compound, space group, case, functional, E_form [eV per atom]
CsK₂Sb₂Br₉, "P3̄m1, No. 164", -, r2SCAN+rVV10, -1.26
Zr3N, Immm, no spin, r2SCAN, -1.00
TaNb₄B₄, "I4/m, No. 87", -, r2SCAN, -0.54
Er4GeTe3, Cmmm, -, r2SCAN+rVV10, -1.48